hydrogen interstitial (H_i) in amorphous InGaZnO4, number of atoms: 168, sample index: 6
functional: HISS + transition-state theory with r2SCAN prefactors
remark: a learned potential made the glass; the activation energy is too high, to judge by measurements
log10 of the defect diffusion coefficient in cm²/s for charge state +1 at 100 °C: -19.7
log10 of the defect diffusion coefficient in cm²/s for charge state +1 at 200 °C: -15.9
log10 of the defect diffusion coefficient in cm²/s for charge state +1 at 300 °C: -13.4
log10 of the defect diffusion coefficient in cm²/s for charge state +1 at 400 °C: -11.6